transition-state theory on ωB97M-V//r²SCAN+rVV10 with a CCSD(T) cluster correction predicts that the ligand transfer F* + CH3COOH → CH3COO* + HF, which hands CH3COO to a top Si atom (originally bonded to 3 O and 1 F) on α-cristobalite SiO2(101) with 4.9 F per nm² (1.63 nm² cell) (remark: r2SCAN+rVV10 missed its lab check on barriers) has a log10 of the rate of crossing the barrier in s⁻¹ (from the gas at 1 Torr, per free site, 150 °C) of -7.2, a log10 of the rate of crossing the barrier in s⁻¹ (from the gas at 1 Torr, per free site, 250 °C) of -5.8, a log10 of the rate of crossing the barrier in s⁻¹ (from the gas at 1 Torr, per free site, 350 °C) of -4.8, a log10 of the rate constant of crossing the barrier in s⁻¹ (from the adsorbed state, 150 °C) of -1.2, a log10 of the rate constant of crossing the barrier in s⁻¹ (from the adsorbed state, 250 °C) of 1.2 and a log10 of the rate constant of crossing the barrier in s⁻¹ (from the adsorbed state, 350 °C) of 2.9.